DFT results

hexagonal Ge₃La₂Zn₆ [P-62m, No. 189], (10-10)-oriented surface, 13.2 Å film by r2SCAN meta-GGA → surface energy 1.1 J/m2
BaSr2RhO5 [Immm], (010) surface, 11.9 Å film by optPBE-vdW (remark: doubtful: it includes the strain energy of another functional's geometry) → surface energy 1.5 J/m2
monoclinic Cu₄GeMg₂S₅Se₃Si [Cm, No. 8] by SCAN (remark: doubtful: it includes the strain energy of another functional's geometry) → formation energy -0.7 eV/atom
tetragonal MoW₄ [I4/m, No. 87] by rev-vdW-DF2 → density of states within about 0.4 eV of the Fermi level 0.528 states/eV per atom
orthorhombic Ga₃PtSr [Cmcm, No. 63], (100)-oriented surface, 6.3 Å film by r2SCAN meta-GGA → mean distance to the nearest neighbour 2.632 Å, distance between the film's outermost nuclei 6.420 Å, shortest distance between two atoms 2.457 Å
triclinic AuClTe₂ [P1, No. 1] by rVV10 → bulk modulus 35 GPa
Nb4Ni3Pt [Fmm2] by SG4 (remark: doubtful: it includes the strain energy of another functional's geometry) → energy of mixing from NbPt and NbNi in the Pmma structure 20.36 meV/atom
Ca5Si2Bi [Fmmm], neutral Bi vacancy, 32-atom cell by DFT-LDA → density of states within about 0.4 eV of the Fermi level 0.417 states/eV per atom
monoclinic S₄SnV [P2₁/c, No. 14], neutral missing vanadium atom (Va_V), 24-atom cell by DFT (PBEsol) → density of states within about 0.4 eV of the Fermi level 0.519 states/eV per atom, spin polarisation near the Fermi level 9.26 %, net spin moment of the cell 2.109 μB, largest spin moment on one atom 1.213 μB
CsLiI2 [P4/nmm], neutral I interstitial, 64-atom cell by DFT (PBEsol) → net spin moment of the cell 1 μB, largest spin moment on one atom 0.415 μB
Ba2Pd6GeAs [R-3m], (11-20) surface, 6.7 Å film by HSE06 hybrid DFT → density of states within about 0.2 eV of the Fermi level 0.304 states/eV per atom
cubic LiNbOsSn [F-43m, No. 216] by r²SCAN+D3(BJ)-ATM+SOC → calculated band gap 0.5 eV
GaAlAsSb [R3m], (11-20) surface, 4.2 Å film by r²SCAN+D4 → ionization potential 5.4 eV
Pt8Ag [I4/mmm], neutral Pt vacancy (next to 2 Ag and 8 Pt), 27-atom cell, Pt-rich by r2SCAN meta-GGA → formation energy 0.9 eV
monoclinic AlKS₂ [C2/c, No. 15], (001)-oriented surface, 7.6 Å film by DFT-LDA → ionization potential 5.5 eV
orthorhombic CdPb₃SeTe₃ [Pmmm, No. 47], neutral missing lead atom (v_Pb) (site 2 of 2), 32-atom cell by mBEEF (remark: doubtful: the moment doesn't fit the electron count, so bands are partly filled on this k-mesh) → net spin moment of the cell 1.497 μB, largest spin moment on one atom 0.126 μB
Pt2Cu [Pnma], (001) surface, 16.2 Å film by r2SCAN meta-GGA → mean distance to the nearest neighbour 2.615 Å, distance between the film's outermost nuclei 14.66 Å, shortest distance between two atoms 2.564 Å
YZnNiGe2 [I-4m2], La substituting for Y, 1 in 5 by optB88-vdW (remark: doubtful: it includes the strain energy of another functional's geometry) → substitution energy -0.1 eV
orthorhombic GeMn₅ [Cmmm, No. 65], (100)-oriented surface, 7.4 Å film by DFT (PBEsol) (remark: doubtful) → surface energy 3.0 J/m2
monoclinic S₄SnW [Cm, No. 8] by rMS-RPBEl → calculated band gap 0.0 eV
LaMnSbO6 [P312], (11-20) surface, 7.7 Å film by DFT (PBEsol) → electron affinity 4.9 eV
trigonal Mg₂NiO₃ [P-3m1, No. 164], (11-20)-oriented surface, 8.9 Å film by MS-PBEl → magnetic moment 0.3 μB/atom
tetragonal AlGaNi₂Rh₂Ti₂ [P-4m2, No. 115], neutral missing gallium atom (v_Ga), 32-atom cell by r2SCAN meta-GGA → mean outward shift of the defect site's first shell of neighbours -0.019 Å, largest shift of a host atom 0.050 Å
cubic OSn₂Ti₆ [Fm-3m, No. 225], (111)-oriented surface, 9.5 Å film by BEEF-vdW (remark: doubtful: it includes the strain energy of another functional's geometry) → surface energy 1.7 J/m2